Calculated properties

DD-PBE0 on HSE06 geometries predicts that Zr_Hf in o-HfO2 in Pca2_1, No. 29 (charge -1, spin 1/2, about C1 symmetry, nucleus: Hf with 7 O at 2.04 to 2.27 Å, 3.52 Å from the atom with the most spin) (remark: hardly checked against measurements for such a metal; the electron may be partly the host's own; the isotropic part lacks core polarization) has an isotropic ¹⁷⁷Hf hyperfine coupling a of 15.7 MHz and an axial ¹⁷⁷Hf hyperfine coupling b (A∥ = a + 2b) of 0.43 MHz.
r²SCAN on HSE06 geometries predicts that Si on Hf's site next to Si on Hf's site in HfZrO4 in Pc (polar orthorhombic phase, Hf and Zr in alternate (001) planes, charge -1, spin 1/2, about C1 symmetry, nucleus: Hf with 7 O at 2.10 to 2.24 Å, 3.68 Å from the atom with the most spin) (remark: hardly checked against measurements for such a metal; this charge is never the stable one; the isotropic part lacks core polarization) has an isotropic ¹⁷⁷Hf hyperfine coupling a of 12.2 MHz and an axial ¹⁷⁷Hf hyperfine coupling b (A∥ = a + 2b) of -0.33 MHz.